crystal, space group, case, method, result
AgCu2AsO4, P1, -, r2SCAN+rVV10, theoretical band gap 0.00 eV
Ti4CrGa3, "I4/mcm, #140", "u: 5.8, double counting: fixed, bands: pbesol, kelvin: 600", PBEsol+DMFT at 600 K with U = 5.8 eV and a fixed double counting, "magnetic ions' share of the states at the poorer edge of the gap by DMFT, taken as 0 if there is no gap or a wide band sets it 0.00 %"